We ran r2SCAN with half a core hole on an O atom (neighbours Ga at 1.84 Å (which has 4 O), In at 2.10 Å (6 O), In at 2.20 Å (5 O)) in amorphous InGaZnO4 (defect-free, quenched sample 5, 1 eV broadening, energy scale calibrated to ZnO's measured peak) (remark: not checked against measurements; a learned potential made the glass) and found that its absolute height of the 1st of 4 peaks in the oxygen K-edge absorption spectrum is 0.95 Mb, its O K-edge XAS intensity at the top of peak 2 of 4 (as a cross section) is 0.94 Mb, its maximum cross-section of the 3rd of 4 peaks in the O K-edge absorption spectrum is 0.97 Mb and its O K-edge NEXAFS peak height (absolute cross section, 4th of 4 peaks) is 0.46 Mb.
When an O atom (neighbours Zn at 1.95 Å (which has 4 O), In at 2.05 Å (5 O), In at 2.11 Å (6 O)) in amorphous In-Zn oxide (In:Zn = 1:1) (defect-free, quenched sample 1, 1 eV broadening, energy scale calibrated to ZnO's measured peak) is calculated with r2SCAN with half a core hole (remark: not checked against measurements; a learned potential made the glass), the absolute height of the 1st of 4 peaks in the oxygen K-edge absorption spectrum is 0.94 Mb, the O K-edge XAS intensity at the top of peak 2 of 4 (as a cross section) is 0.94 Mb, the maximum cross-section of the 3rd of 4 peaks in the O K-edge absorption spectrum is 0.51 Mb and the O K-edge NEXAFS peak height (absolute cross section, 4th of 4 peaks) is 0.56 Mb.